We ran r²SCAN on Zn4Se3Te [#8] and found that its heat of formation is -0.75 eV/atom. We ran PBEsol on Cu2Mg2Cd [#139] and found that its heat of formation is 0.20 eV/atom.